Computed values

Formula; Theory; Ta–I distance in the transition state, breaking bond [Å]; Transition-state imaginary-mode wavenumber with immobile slab atoms, sign dropped [1/cm]; q_Bader(ads) at the TS [e]; ZPE correction to the forward barrier [eV]
the reaction Ta(NH2)I* → Ta(NH2)* + I* on N-terminated ε-TaN(10-11); rev-vdW-DF2; 3.60; 25; 0.26; -0.02